RPBE gives a (013)-oriented surface of Ni4B3 [Pnma] a CO adsorption energy (RPBE) of -1.34 eV.
r²SCAN+rVV10 predicts that the (10-12) surface of V2Mn3As3 [P63/mcm] has a vacuum work function of 4.48 eV.
HSE06 gives MgZnAs2 [Pca21] a computed lowest direct bandgap of 1.61 eV and a computed energy gap including spin-orbit interaction of 1.28 eV.
r²SCAN+rVV10 gives LaAl3Te6 [P4/ncc] an average volume per atom of 33.2 Å^3/atom.